First-principles data

compound & symmetry & case & theory & remark & result \\
\hline
amorphous Ga-Zn oxide (Ga:Zn = 1:2) & - & Zn atom (bonded to 4 O; 3.97 Å from the defect) at an O vacancy holding one H (charge -1; as H on metal; the missing O was bonded to 1 Ga and 2 Zn; nearest metals Zn at 1.4 Å, Ga at 1.6 Å, Zn at 2.3 Å, Zn at 3.2 Å and Zn at 3.3 Å) & DFT-r2SCAN & not checked against measurements; a learned potential made the glass; metals trap two of the electrons, and in HSE06 such forms are almost never as stable as charge +1; without the cell's charged background, about 0.2 eV higher per unit of positive charge; with the core hole its sign may differ & ΔE$_{B}$(Zn 1s, initial state) with respect to the pristine-film Zn average -0.35 eV; defect-induced initial-state shift in the Zn 1s binding energy of the same atom 0.16 eV \\
non-crystalline Ga-Zn oxide of metal composition Ga:Zn = 1:5 & - & O atom (neighbours Ga at 1.88 Å (which has 4 O), Zn at 1.93 Å (4 O), Zn at 2.09 Å (4 O), Zn at 2.10 Å (4 O); 1.54 Å from the defect) at an O vacancy (charge +2; the missing O was bonded to 1 Ga and 3 Zn; nearest metals Zn at 1.8 Å, Zn at 2.1 Å, Zn at 2.3 Å, Ga at 2.5 Å and Zn at 3.2 Å), 1 eV line broadening, absolute energy scale set by the measured peak of ZnO & r2SCAN with a full core hole & such values missed their lab check; a learned potential made the glass & O K-edge XANES onset energy at σ = 0.25 Mb 532.34 eV; absorption-weighted mean photon energy ⟨E⟩ at the O K edge from 528 to 548 eV 538.69 eV; energy of the sole O K-edge XANES peak 534.4 eV \\
reaction Mo(CH2CHCH2)Cp(CO)2* → Mo(CH2CHCH2)(CO)2* + (Cp)* on Mo(110) precovered with 1.1 (Cp) per nm² & - & lateral cell area: 1.75 nm² & rev-vdW-DF2 & the saddle has no imaginary mode on a rigid slab; a lower path may have been missed; DFT didn't follow the whole path & TS Mo···C distance (bond cleavage) 2.52 angstrom; net QTAIM charge on the adsorbate in the transition state -3.32 e; ZPE difference between transition state and initial state -0.13 eV \\
gaseous GeBrI3 & - & name: bromotriiodogermane & binary-encounter-Bethe (BEB) theory on G0W0 levels//ωB97X-D3(BJ) & not checked against measurements & total electron-impact ionization cross section at 10 eV 0.0367 Å²; total electron-impact ionization cross section at 12 eV 2.34 Å²; total electron-impact ionization cross section at 15 eV 7.02 Å²; total electron-impact ionization cross section at 20 eV 13.2 Å²; total electron-impact ionization cross section at 30 eV 20.2 Å²; total electron-impact ionization cross section at 50 eV 23.9 Å² \\
gaseous B(CF3)3 & - & name: tris(trifluoromethyl)borane & binary-encounter-Bethe (BEB) theory on G0W0 levels//ωB97X-D3(BJ) & this method missed its lab check & total electron-impact ionization cross section at the peak 15.9 Å² \\
clean InAs(110) surface & - & S atom (in SH; bonded to H, and to In of the surface) of the adsorbed product of the step H2S → SH* + H* (H2S dissociates at a bond to H), adsorption density 0.64 nm⁻² & r2SCAN ΔSCF on r2SCAN+rVV10 geometries & its lab check passed, but had no case like this; the product may have lower forms & S 2p3/2 BE (vs. E$_{vac}$ of the adsorbate-free surface, one-point calibration to experiment) 166.01 eV \\
cobalt disilicide & #225 & one added atom of silver, having replaced one Co by kick-out, that Co pushed off its site & PBEsol + defect scattering theory & not checked against measurements; less reliable, as a host atom has left its site & Δρ$_{0}$/c in the dilute limit 15.6 μΩ cm per at.% \\
non-crystalline In-Zn oxide of metal composition In:Zn = 2:1 & - & Zn atom (bonded to 4 O; 2.88 Å from the defect) at interstitial H (charge +1; as a hydroxyl; nearest metals Zn at 2.3 Å, Zn at 2.4 Å, In at 2.7 Å, Zn at 2.9 Å and In at 2.9 Å) & LAK on r2SCAN geometries & such values missed their lab check; a learned potential made the glass & ⁶⁷Zn quadrupole coupling C_Q (eQV_zz/h) -21.7 MHz \\
baddeleyite-type hafnium oxide & - & complex formed by a Si dopant on a Hf site and an interstitial H atom, total magnetic moment 0 μB for q = +1 and 1 μB for q = 0 & DFT-HSE06 & one charge is never the lowest (negative U); one vibration describes it poorly; from an extrapolated curve; such values missed their lab check & Huang–Rhys factor in charge state 0, starting from the geometry of charge state +1 70 \\
OH-terminated amorphous SiO$_{2}$ (4.1 OH nm⁻²) & - & band of the C-H stretch of CH bonded to two C and Ru (5 modes per cell) at the reacting site before the step O-H* + O-Ru(C5H5)* → (O)2Ru* + CpH (earlier: RuCp2 binds at O-H and loses Cp as CpH), A$_{cell}$ = 1.5 nm² & r2SCAN+rVV10 & not checked against measurements; one small patch, and a learned potential made the glass & I$_{IR}$ per cell (E ⊥ surface) 1.3 km/mol \\
amorphous Si$_{2}$N$_{2}$O terminated with 1.7 NH$_{2}$, 3.4 OH and 3.4 NH groups per nm² & - & etch step (*NH)2(*O)Si(OH) + H2O(g) + H2O(g) → (*NH)(*O)Si(OH)2 + *NH2 + H2O(g) (H2O breaking the Si-N back bond, with a second H2O as the proton's relay), site: Si, initial bonds: O 1.62 Å, O 1.66 Å, N 1.70 Å, N 1.73 Å, bond broken: 1.73 Å, cell area: 1.18 nm² & r2SCAN+rVV10 & its edge-sharing tetrahedra may be unusually reactive; one patch of a glass that a learned potential made; one site of one small amorphous model; the surface is metastable, as it has a lower form & highest occupied energy level of the slab relative to vacuum after the reaction step and removal of any gaseous product -5.68 eV; vacuum-referenced energy of the slab's lowest unoccupied state after reaction and desorption of any volatile product -1.20 eV; dipole moment change Δμ$_{z}$ per cell (z pointing out of the surface, after minus before the step, any volatile product removed) -0.06 e Å \\
wurtzite AlN & P63mc & Zr on Al's site next to interstitial N, charge 0, Cs symmetry, local vibrational mode: the only one & HSE06 at r2SCAN's lattice & - & ν$_{harm}$ 1162 1/cm \\
Bi_6 on clean InP(110) & - & not reacted with the substrate & DFT-PBEsol & the same calculation in r2SCAN+rVV10 missed its lab check; the flat form isn't level & energy change on going from the flat-lying to the heaped or upright form -0.32 eV \\
gaseous InF(NH2)2 & - & name: diamidofluoroindium & G0W0@ωB97X-D3(BJ)//ωB97X-D3(BJ) & not checked against measurements & negative of the energy of occupied level 2 relative to vacuum, counted from the highest, degenerate levels grouped 10.3 eV; negative of the energy of occupied level 3 relative to vacuum, counted from the highest, degenerate levels grouped 12.5 eV; negative of the energy of occupied level 4 relative to vacuum, counted from the highest, degenerate levels grouped 13.0 eV; negative of the energy of occupied level 5 relative to vacuum, counted from the highest, degenerate levels grouped 13.4 eV; negative of the energy of occupied level 6 relative to vacuum, counted from the highest, degenerate levels grouped 15.3 eV; negative of the energy of occupied level 7 relative to vacuum, counted from the highest, degenerate levels grouped 16.5 eV \\
Si-Ce co-doped m-ZrO$_{2}$ (P21/c), 3.12 cat% Si and 3.12 cat% Ce & - & cell and ions relaxed to zero stress, single Zr$_{30}$SiCeO$_{64}$ SQS cell & DFT-r2SCAN & not checked against measurements & pseudocubic short-axis length 5.185 angstrom; middle pseudocubic lattice parameter 5.192 angstrom; longest pseudocubic axis 5.377 angstrom \\
Ga7AlAs8 & F-43m & Hf on Al's site, an ordered alloy, in the growth that favours it most, with chemical potentials relative to the elements of -1.46 eV for Hf and -0.41 eV for Al & r2SCAN with HSE06 band edges & not checked against measurements & formation energy (charge +1, Fermi level at VBM) 1.23 eV; formation energy (charge 0, Fermi level at VBM) 2.55 eV; formation energy (charge -1, Fermi level at VBM) 4.32 eV; defect formation energy E^f for a mid-gap Fermi level 1.98 eV \\
N on O's site near the interface of amorphous HfO2 on amorphous In2O3 & - & 0.6 Å into the amorphous In2O3 from interface 1 & HISS & one site in one model; the glass itself may hold the carrier; includes a wider rearrangement of the stack; the same calculation in HSE06 missed its lab check & thermodynamic transition level ε(+2/-1) relative to the valence band maximum of amorphous In$_{2}$O$_{3}$ 2.80 eV \\
β-Si$_{3}$N$_{4}$(0001) with 6.0 NH$_{2}$/nm² and 6.0 NH/nm² & - & gain peak (mostly the N-H stretch of hydrogen-bonded NH bonded to Mo and Si) in the infrared difference spectrum (after less before, reacting groups only, field normal to the surface, 20 cm-1 line width) of the step N-H* + Mo(NtBu)2(NMe2)2 → N-Mo(NtBu)2(NMe2)* + HNMe2, A$_{cell}$ = 1.5 nm² & r2SCAN+rVV10 & such values missed their lab check in r2SCAN+rVV10; the product may have lower forms & ν̃_harm 3341 1/cm \\
Ge(SiH$_{3}$)(OH)F–SiH$_{3}$ in aqueous solution & - & before reaction begins at the bond denoted by the dash & B3LYP-D4/C-PCM & - & internuclear distance of the scissile Ge–Si bond to the leaving group 2.404 angstrom \\
non-crystalline Ga-Zn oxide of metal composition Ga:Zn = 5:1 & - & O atom (bonded to 2 Ga and 1 Zn at 1.83 to 1.91 Å) (the higher in coupling of 2 such), pristine, quenched model 6 & DFT-r2SCAN & such values missed their lab check; a learned potential made the glass & C_Q(¹⁷O) 5.09 MHz; η$_{Q}$ 0.67 \\
bare monoclinic ZrO2(-111) & - & surface O atom (bonded to 2 Zr, and to Hf of the adsorbate; 0.1 Å above the adsorbate-free surface's top heavy atom) beside intact adsorbed HfI4, coverage 0.75 per nm² & r2SCAN+rVV10 & - & shortest O–Zr bond length 2.20 angstrom; maximum O–Zr bond length 2.22 angstrom; d(O–Hf_ads) 1.97 angstrom \\
TiN (100) (bare starting surface, added hydrogen coverage 11.2 nm⁻²) & - & recoil ejection of NH3 from the surface, surface-normal impulse toward the vacuum on all of NH$_{3}$, linked to the slab by 1 N–Ti bond, its N located 0.49 Å below the uppermost atom, 0.71 nm² cell at 0 K & DFT-r2SCAN & not checked against measurements & frozen-geometry removal energy E$_{rem}$ of neutral NH$_{3}$ 1.17 eV \\
the gas-phase dissociative electron attachment e⁻ + Sc(NMe2)2(OH) → Sc(NMe2)2 + OH⁻ & - & - & B2GP-PLYP-D3(BJ)//ωB97X-D3(BJ) & not checked against measurements & thermodynamic energy threshold E$_{thr}$ at 0 K 3.85 eV \\
wurtzite gallium nitride & #186 & complex formed by a Ca dopant on a Ga site and a Cd dopant on a Ga site, charge -1, spin 1/2, about Cs symmetry, nucleus: Ga with 4 N at 1.94 to 1.96 Å, 3.34 Å from the atom with the most spin & r2SCAN on HSE06 geometries & - & ⁶⁹Ga quadrupole coupling constant 3.96 MHz; Voronoi atomic spin population ρ -0.002 electrons \\